Simulation summary

## AlInPAs [R3m]
r²SCAN results
calculated minimum direct energy gap: 1.329 eV

## Al₂GaInP₄ [Cm]
GFN1-xTB (tight binding) results
atomic volume: 22.7 Å3/atom

## InFeO₃ [R32]
MACE-MPA-0 (machine-learned potential) results
remark: not the ground state
min. optical phonon freq. at Γ (imag. as negative): 120.6 1/cm

## HgCu₂SiS₄ [I-4]
PET-MAD-S 1.6 (machine-learned potential) results
elastic constant C44: 34.28 GPa

## GaIn₂Sb₃ [I-4m2]
PET-MAD-S 1.6 (machine-learned potential) results
elastic constant C44: 31.21 GPa
Hill-averaged Poisson ratio: 0.271
Vickers hardness H_V from an empirical formula: 3.579 GPa
longitudinal sound velocity v_l (polycrystalline): 3.678 km/s
transverse sound velocity v_t of the polycrystalline aggregate: 2.060 km/s
Debye temperature from elastic wave velocities: 212.9 K

## Bi₂Sn₂Ni₃ [C2/m], -2% biaxial strain in the (010) plane
GGA-PBEsol results
remark: doubtful: the k-mesh, or the interpolation on it, may be too coarse
N(E) within ~0.2 eV of E_F: 0.434 states/eV per atom

## La2Co3Cu3 [Pmmm], +2.4% biaxial strain in the (001) plane, other dimensions held
PET-OMat-S (machine-learned potential) results
E(ε) − E(0): 10.76 meV atom⁻¹
average in-plane normal stress (+ tensile, − compressive): 4.198 GPa

## ordered In₀.₂₅Ga₀.₇₅Te [P3m1]
revTPSS results
remark: doubtful: it includes the strain energy of another functional's geometry
formation energy from the elements: -0.29 eV/atom

## VWO₄ [Pmn2₁], +3% biaxial strain in the (010) plane
GGA-PBE results
calculated E_gap: 0.00 eV

## Ta4N5 [I4/m], -2% biaxial strain in the (110) plane
SevenNet-l3i5 (machine-learned potential) results
E(ε) − E(0): 15.38 meV atom⁻¹
average in-plane normal stress (+ tensile, − compressive): -11.19 GPa

## Hf2Nb2CN3 [R-3m]
PET-MAD-S 1.6 (machine-learned potential) results
formation energy from the elements: -1.39 eV/atom

## ordered Ba₀.₅Sr₀.₅F₂ [P4/mmm], +2% biaxial strain in the (100) plane
GGA-PBE results
remark: without LO-TO splitting
highest Γ-point phonon frequency: 316 1/cm

## ordered Ge₀.₅Si₀.₅O₂ [I-4], -3% biaxial strain in the (001) plane
rigid-ion Morse (force field) results
atomic volume: 18.2 Å3/atom

## TiSiC₂ [P3m1], -1.5% biaxial strain in the (11-20) plane, other dimensions held
GGA-PBEsol results
calculated minimum direct energy gap: 0.659 eV

## PbHfMgSrO₆ [Pmm2]
GGA-PBEsol results
calculated minimum direct energy gap: 1.865 eV

## TaTiPb₂O₆ [P4/mmm], -0.8% uniaxial strain along [110]
GGA-PBEsol results
calculated E_gap: 0.00 eV